Simulation summary

Crystal, Symmetry, Case, Theory, Result
trigonal SnPd2Au, "P3m1, trigonal", -, PBEsol+DMFT, largest long-lived d-shell local moment in the paramagnetic state 0.016 μB; largest unscreened (instantaneous) d-shell local moment 0.641 μB; quasiparticle mass renormalization 1.029
orthorhombic Al2InN3, "Imm2, orthorhombic", under biaxial strain of +2.4% in the (001) plane, r²SCAN, min. optical phonon freq. at Γ (imag. as negative) 178.1 cm^-1; Tr(κL)/3 at 300 K 72.98 W/m-K; isotropic average of the lattice thermal conductivity tensor at 300 K in the absence of isotopic disorder 73.30 W/m-K